Calculated properties

formula	space group	method	valence-band separation Ev1 − Ev2 [eV]
triclinic CaAg4F6	No. 1	r2SCAN	0.06